Calculated properties

At the r²SCAN+rVV10 level, trigonal Ca3 S1 Te2 (space group #164) (for T = 300 K) shows a lattice thermal conductivity (a) of 4.6 W/(m K), a lattice thermal conductivity (b) of 4.6 W/(m K) and a lattice thermal conductivity (c) of 4.5 W/(m K).